Simulation summary

## hexagonal lanthanum sesquioxide (P-3m1), F at the O position complexed with Sr at the La position, charge +1, spin 1/2, on the O site with 6 La at a mean 2.73 Å, about C1 symmetry, nucleus: La with 7 O at 2.31 to 2.81 Å, 2.81 Å from the atom with the most spin
PBEsol on HSE06 geometries results
remark: a lower, rearranged state exists; the isotropic part lacks core polarization
isotropic part of the ¹³⁹La hyperfine tensor: -16.9 MHz
b(¹³⁹La) (A∥ = a<sub>iso</sub> + 2b): 1.74 MHz